Calculated properties

Q: What does r²SCAN give for the point defect Ge(In) in InAuHf (No. 187) (1 in 12)?
A: The lattice parameter a is 4.665 Å, the unit cell dimension c is 3.146 Å, the average of the 3 shortest interatomic distances from the doping site is 2.632 Å and the ΔV/V (per-atom volumes) is -0.885 %.

Task: estimate the r²SCAN result for the point defect P(S) in FeSeS (No. 14) (1 in 8).
Answer: lattice parameter a 5.793 Å, unit cell dimension b 5.597 Å, unit cell dimension c 5.780 Å, average of the 4 shortest interatomic distances from the doping site 2.257 Å and ΔV/V (per-atom volumes) 0.125 %

Q: What does HSE give for the point defect Sb(S) (site 3 of 3) in wurtz-stannite HgCu2SiS4 (1 in 16)?
A: The lattice parameter a is 7.748 Å, the unit cell dimension b is 6.562 Å, the unit cell dimension c is 6.320 Å, the average of the 4 shortest interatomic distances from the doping site is 2.589 Å and the ΔV/V (per-atom volumes) is 2.734 %.

Q: What does GGA-PBEsol give for Pd3Pt12Ru (No. 123)?
A: The lattice parameter a is 3.893 Å and the unit cell dimension c is 15.63 Å.